First-principles data

Q: What does DFT-HSE06 give for an orthorhombic FeLuO3(001) slab (10.1 Å thick)?
A: The maximum site-projected spin moment is 4.161 Bohr magnetons.

Task: estimate the DFT-HSE06 result for a rhombohedral Co2YZn(11-20) slab [R3m] (4.0 Å thick) (remark: doubtful: it includes the strain energy of another functional's geometry).
Answer: surface energy per unit area 1.5 J m-2

Q: What does DFT (LDA) give for Hg substituting for Ga (site 2 of 3) in GaAlO3 [Cm] (1 in 9) (remark: doubtful: it includes the strain energy of another functional's geometry)?
A: The substitution energy E_sub is 5.2 eV.

Q: What does LMBJ give for Bi substituting for Te in Mg2CdHgTe4 [I-4] (1 in 16) (remark: doubtful)?
A: The total magnetic moment per cell is 1 Bohr magnetons and the maximum site-projected spin moment is 0.315 Bohr magnetons.

Q: What does DFT (LDA) give for Zn substituting for Al in a sheet of AlCl3 (1 in 8)?
A: The electron work function is 7.9 eV.

Q: What does DFT-PBEsol give for a neutral magnesium vacancy defect (next to 10 Mg and 2 Ni) in hexagonal Mg5Ni [P-62m] (Ni-rich limit, 36-atom supercell)?
A: The defect formation energy is 0.6 eV.

Task: estimate the DFT-r2SCAN result for chlorine on the oxygen site in monoclinic VOF2 (vanadium oxydifluoride) [P2_1/c] (1 out of 8).
Answer: lattice parameter a 5.302 Å, unit-cell edge length b 5.141 Å, lattice parameter c 7.619 Å, average distance from the dopant atom to the nearest neighboring atom 2.382 Å and atomic volume change ΔΩ/Ω0 5.284 %

Task: estimate the DFT-r2SCAN result for In substituting for Ga (site 1 of 2) in Ga2AlAs3 [C2221] (1 in 8).
Answer: computed largest eigenvalue gap in the neighborhood of the Fermi level 1.327 eV and computed energy separation between the highest filled and lowest empty states 1.327 eV